First-principles data

We ran rev-vdW-DF2 on SiH2F on Mo(110) and found that its total net Bader charge summed over the adsorbate atoms is -0.62 e, its ΔΦ (after minus before adsorption) at one adsorbate per 1.12 nm² is 0.20 eV and its wavenumber of the stiffest harmonic adsorbate mode is 1488 cm⁻¹. We ran r2SCAN-D4/SMD//B3LYP-D4 with 12 explicit outer waters on the formation of [Fe(C2H7NO)(H2O)4]²⁺ from [Fe(H2O)6]²⁺ and C2H7NO with release of 2 H2O in aqueous solution (ligand, in any protonation state: ethanolamine) (remark: the same calculation in ωB97M-V/SMD missed its lab check; the method's mean absolute error on like measurements is 1.9 log units) and found that its log10 of the association constant at 25 °C is 5.4. When the (6 -1 1) face of RuAl intermetallic [Pm-3m, cubic] (unreconstructed, vicinal to Al-ended (100), third lowest-energy edge termination in PBEsol at midway chemical potentials, whose least coordinated atom is Al with 7 neighbours, with 1 fewer Al atom per period than the crystal and its terraces would have) is calculated with LDA on rescaled PBEsol geometries (remark: not checked against measurements), the E_surf (chemical potentials midway between the pure elements' limits) is 2.07 J m-2. We ran RPBE on rescaled rev-vdW-DF2 geometries on In substituting for one Si atom at a depth of 2.5 Å in Si-terminated tetragonal WSi2(112) (remark: the same calculation in rev-vdW-DF2 missed its lab check on pure metals; metastable, as a structure with a displaced host atom lies over 1 eV lower) and found that its In-on-Si defect formation energy E_f (chemical potentials: gas-phase InH3 − 3/2 H2 for In, elemental solid for Si) is 1.07 eV and its energy change on moving the impurity to this site from an equivalent site 4.4 Å below the surface is 0.26 eV. We ran PBEsol on the band of the antisymmetric C-H stretch of CH3 bonded to Si (4 modes per cell) at the reacting site after the step O-H* + SiMe3Cl → O-SiMe2Cl* + CH4 on α-cristobalite SiO2(101) with 4.9 single silanols per nm² (1.6 nm² cell) (remark: the product may have lower forms) and found that its mean bond length ⟨r⟩ of the stretching bonds is 1.103 Å. We ran r2SCAN-D4//ωB97X-D3(BJ) on the reaction Ru(CO)3(g) + e⁻ → Ru(CO)2(g) + CO⁺(g) + 2e⁻ (remark: not checked against measurements) and found that its thermodynamic threshold (T = 0 K) is 15.74 eV. We ran HISS on one Cl atom replacing one O atom in amorphous In-Ga-Zn oxide (In:Ga:Zn atomic ratio 3:1:1) (EF = E_CBM, μ referenced to ½Cl2 and ½O2) (remark: a learned potential made the glass; not checked against measurements; some sites trap no further electrons) and found that its SD of E_form over sites (charge state +1) is 0.71 eV. We ran r2SCAN-D4//ωB97X-D3(BJ) on the dissociation of an isolated RuS3 molecule into RuS2 and S⁻ upon capture of a free electron (remark: not checked against measurements; the double hybrid and the other functionals disagree; a ground state's spin is unsure) and found that its thermodynamic threshold (T = 0 K) is 2.05 eV. We ran r²SCAN on an excess Ga atom dissolved in porous OSG (SiCOH) at two methyl groups per three Si (defect charge +2, EF at mid-gap, mean over cells (lowest-energy site in each)) (remark: not checked against measurements; the glass is a bond-switching model) and found that its solution energy referenced to bulk Ga is 5.14 eV and its solution energy referenced to the isolated Ga atom is 2.31 eV. We ran optB88-vdW//rev-vdW-DF2 on the reaction Ti(CH3CH(CH3)O)3(NH)* + H* → Ti(CH3CH(CH3)O)2(NH)* + CH3CH(CH3)OH* on N/Ti-terminated TiN(100) (remark: this method puts whole depositions too far uphill) and found that its reaction energy at infinite separation of the adsorbed species is 1.36 eV. We ran HISS + transition-state theory with r2SCAN prefactors on O-site vacancy in amorphous quaternary In–Ga–Zn–O, In:Ga:Zn = 2:1:3 (N = 162 atoms, sample 7) (remark: a learned potential made the glass; not checked against measurements) and found that its log10 of the effective defect diffusivity in cm²/s at 100 °C, Fermi level at the conduction band minimum, including trapping at charge 0 is -25.7, its log10 of the effective defect diffusivity in cm²/s at 200 °C, Fermi level at the conduction band minimum, including trapping at charge 0 is -20.3, its log10 of the effective defect diffusivity in cm²/s at 300 °C, Fermi level at the conduction band minimum, including trapping at charge 0 is -16.8 and its log10 of the effective defect diffusivity in cm²/s at 400 °C, Fermi level at the conduction band minimum, including trapping at charge 0 is -14.3. When the splitting of surface-bound SiH2N(C(CH3)(NCH3))(CH3) into surface-bound SiHN(C(CH3)(NCH3))(CH3) and one hydrogen adatom on the (111) face of nickel is calculated with optB88-vdW//rev-vdW-DF2 (remark: not checked against measurements), the reaction energy at infinite separation of the adsorbed species is -0.24 eV. When the reaction Si2H6(g) → Si2H5* + H* (dissociative adsorption) at the two atoms of one dimer (bare Ge and bare Ge) on clean Si(001)-(2×1) surface (surface supercell of 2.36 nm²) is calculated with r2SCAN+rVV10, the d(Si–Ge) at the TS (bond formed) is 2.78 Å, the d(H–Ge) at the TS (bond formed) is 1.65 Å, the d(Si–H) at the TS (bond cleaved) is 1.79 Å and the lower bound on the imaginary vibrational wavenumber of the transition state is 206 cm⁻¹. We ran r2SCAN+rVV10 on a free-standing (-111) film of 6 cation layers cut from monoclinic (P21/c) HfO2 (bare, doped with 1 Ca for Hf and 1 O vacancy per 44 Å² cell, dopants in the outermost cation layer) (remark: not checked against measurements) and found that its effective coordination number averaged over Ca sites is 4.9, its mean calcium bond length ⟨d⟩ is 2.305 Å, its average Bader charge of Ca is 1.61 e, its d_min(Ca–V_O) is 2.06 Å and its mean change in the vectors of bonds distant from the dopant sites is 0.01 Å. When a Ga atom (neighbours O at 1.81, 1.83 and 1.84 Å; H at 1.62 Å; nearest metal Zn at 3.03 Å; 1.62 Å from the defect) at an O vacancy holding one H (charge +1; as H on metal; the missing O was bonded to 1 In, 1 Ga and 2 Zn; nearest metals Ga at 1.9 Å, Zn at 2.0 Å, In at 2.1 Å, Zn at 2.6 Å and Ga at 3.5 Å) in melt-quenched amorphous InGaZnO4 (quench rate 270 K/ps) is calculated with r²SCAN (remark: not checked against measurements; a learned potential made the glass; without the cell's charged background, about 0.2 eV higher per unit of positive charge; with the core hole its sign may differ), the Ga 1s binding energy shift without final-state effects, relative to the Ga average in the defect-free film is -0.17 eV and the initial-state chemical shift of the Ga 1s XPS binding energy from the same atom's defect-free value is 0.16 eV. When HI on hydroxylated monoclinic ZrO2(-111) with 4.5 bridging OH per nm² (molecular adsorption, coverage 0.75 nm⁻²) is calculated with ωB97M-V//r2SCAN+rVV10 (remark: not checked against measurements; at best metastable, as a reacted form is lower in r2SCAN+rVV10), the ΔE_ads (negative means binding) is -0.52 eV. We ran r²SCAN on the hafnium cobalt phosphide HfCoP [Pnma, orthorhombic] (after r2SCAN structural relaxation, unit cell with b < a < c) (remark: its Fermi surface is small, so slight doping could change this greatly) and found that its resistivity–mean free path product for transport along a, constant-λ approximation is 212 ×10⁻¹⁶ Ω m², its resistivity–mean free path product for transport along b, constant-λ approximation is 109 ×10⁻¹⁶ Ω m², its product of bulk resistivity and electron mean free path for current along c, with constant mean free path is 164 ×10⁻¹⁶ Ω m² and its resistivity-mean free path product ρλ in the constant-λ approximation (from the orientationally averaged conductivity) is 150 ×10⁻¹⁶ Ω m². We ran rev-vdW-DF2 on CH3CH2CH2* → CH3CHCH2* + H* on Al/Ir-terminated IrAl(110) (remark: not checked against measurements) and found that its reaction energy at infinite separation of the adsorbed species is -0.60 eV. We ran one-shot HSE06 on r2SCAN+rVV10 orbitals and geometries on a free-standing (111) film of 5 cation layers cut from monoclinic (P21/c) Hf0.5Zr0.5O2 (Hf and Zr in alternate planes, with 1 × (O added as a peroxide) on each face per 49 Å² cell) (remark: not checked against measurements; the k-mesh can miss a band edge) and found that its IP (surface with the higher vacuum level) is 7.54 eV, its ionisation energy I measured to the lower of the slab's two vacuum levels is 7.45 eV, its E_vac − E_CBM at the surface with the higher vacuum level is 2.70 eV, its electron affinity χ at the face with the lower vacuum level is 2.62 eV and its computed bandgap energy (counting any surface states) is 4.84 eV. We ran RPBE ΔSCF on r2SCAN+rVV10 geometries on a C atom (in CHO; bonded to H and O, and to O of the surface) of reacted HCHO (split into CHO (on Ir and O) and H (on Ir)) on (2×2)-O_fcc/Ir(111) at θ_O = 0.25 (adsorbate coverage of 0.98 per nm²) (remark: other products may be lower) and found that its C 1s core-level binding energy relative to EF (calibrated against one experimental peak) is 286.81 eV. We ran r2SCAN+rVV10 on a freestanding (101)-oriented HfO2 thin film 8 cation layers thick, cut from the ferroelectric orthorhombic Pca2_1 phase (polar axis along c, under +1.5% biaxial strain, clean surfaces) (remark: not checked against measurements; it may have no barrier to the lower form; only metastable) and found that its layer-averaged bond length for cation layer 7 (layer 1 at the positive polar face) is 2.102 Å and its layer-averaged bond length for cation layer 8 (layer 1 at the positive polar face) is 2.048 Å. We ran ωB97M-V//ωB97X-D3(BJ) on gaseous Co(tBu-dad)⁺ (cation of: (1,4-di-tert-butyl-1,4-diazabutadiene)cobalt) and found that its ground-state 2S + 1 value is 3. We ran PBEsol + Boltzmann transport with a constant mean free path on the scandium lead carbide Sc3PbC [Pm-3m, cubic] (after r2SCAN structural relaxation) (remark: not checked against measurements) and found that its orbital magnetoresistance with the field perpendicular to the current (three-axis average, field × mean free path = 100 T nm) is 0.24 %, its orbital magnetoresistance with the field perpendicular to the current (three-axis average, field × mean free path = 1000 T nm) is 11 %, its orbital LMR at B × MFP = 100 T nm (mean of three axes) is 0.048 % and its orbital LMR at B × MFP = 1000 T nm (mean of three axes) is 1.1 %. When the gas-phase reaction MoO2Br2 + SiF(OH)(OSiH3)2 → MoO(OSiF(OSiH3)2)(OH)Br2 (second reactant: a molecular model of a silanol beside a fluoride; surface modeled: silica) is calculated with transition-state theory with Eckart tunneling on ωB97M-V//ωB97X-D3(BJ) (remark: not checked against measurements), the log₁₀ of the second-order rate constant (cm³ molecule⁻¹ s⁻¹) in the infinite-pressure limit at 100 °C is -26.6, the log₁₀ of the second-order rate constant (cm³ molecule⁻¹ s⁻¹) in the infinite-pressure limit at 200 °C is -24.8, the log₁₀ of the second-order rate constant (cm³ molecule⁻¹ s⁻¹) in the infinite-pressure limit at 300 °C is -23.5 and the log₁₀ of the second-order rate constant (cm³ molecule⁻¹ s⁻¹) in the infinite-pressure limit at 400 °C is -22.6. When the gas-phase dissociation InMe(OMe)⁻ → InMe⁻ + OCH3 is calculated with ωB97M-V//ωB97X-D3(BJ) (remark: not checked against measurements), the 0 K dissociation energy is 3.43 eV. When an isolated neutral Ba–Ir atom pair (lowest state found, E(AB) − E(A) − E(B)) is calculated with scalar-relativistic PBE0 (remark: not checked against measurements; lacks spin-orbit coupling, which matters here), the interaction energy at a separation of 2 Å is -2.242 eV and the interaction energy at a separation of 2.2 Å is -3.329 eV. When interstitial Li in 4H-SiC [P63mc] (4H polytype, charge +1, no free-carrier scattering, 1e20 defects/cm³, averaged over directions) is calculated with PBEsol (partly with r2SCAN force constants) + T-matrix and Boltzmann transport (remark: the same calculation in r2SCAN missed its lab check on dopants that give free carriers; the defect's scattering is probably a little low), the lattice thermal conductivity at 300 K with defect scattering from force-constant changes only (defect mass neglected) is 349 W/(m K). We ran r2SCAN-D4//ωB97X-D3(BJ) on the product complex of the gas-phase reaction Ru(C2H5)Cp(CO)2 + Si(O)(OSiH3)3 → Ru(CH3CH)Cp(CO)2 + Si(OH)(OSiH3)3 (doublet; second reactant: a molecular model of a non-bridging oxygen, which is an Si-O radical; surface modeled: silica) (remark: not checked against measurements) and found that its enthalpy relative to the separated reactants at 298 K is -158.0 kJ/mol. When SiMe2(NMe2)2 adsorbed on bare W(110) (molecular adsorption, coverage 0.88 nm⁻²) is calculated with vdW-DF2 (remark: the same calculation in r2SCAN+rVV10 missed its lab check; at best metastable, as a reacted form is lower in r2SCAN+rVV10), the ΔE_ads (negative means binding) is -0.78 eV. When substitutional N on the O site in amorphous In-Zn-O (In:Zn = 1:2) (O site, pre-defect bonds 2.02/2.04 Å to Zn and 2.09/2.16 Å to In, EF = EC, vs. ½N2 and ½O2) is calculated with r²SCAN (remark: a learned potential made the glass; not checked against measurements, and a related check on crystals missed; one site in one model), the formation energy at charge +1 is 5.14 eV. When the electron-induced loss of a singly charged hydrogen cation from gas-phase BH(CO) leaving neutral B(CO) and 2 free electrons is calculated with r2SCAN-D4//ωB97X-D3(BJ) (remark: not checked against measurements), the thermodynamic threshold (T = 0 K) is 17.82 eV. When solid Ti(C5H5)(C3H3N2)Cl2 (C3H3N2 has SMILES c1cn[n-]c1) (molecular crystal, space group Pbca, Z = 8) is calculated with rev-vdW-DF2, the d_avg(Ti–Cl) is 2.297 Å, the d_avg(Ti–N) is 2.034 Å, the d_avg(Ti–C) is 2.361 Å, the shortest intermolecular carbon–carbon contact distance is 3.25 Å, the shortest intermolecular Cl···H distance is 2.76 Å and the shortest intermolecular C···H distance is 2.73 Å.